## cubic C (Fd3̄m, cubic), Wᵢ
DD-RSH-CAM results
remark: a lower state may be missing; not converged with the cell's size; spin-orbit coupling matters here, and is left out; less sure for a partly filled d or f shell; a charge may not be stable; this method missed its lab check
(+/2+) double donor level above the valence band: 0.10 eV
(+/2+) double donor level below the conduction band: 5.45 eV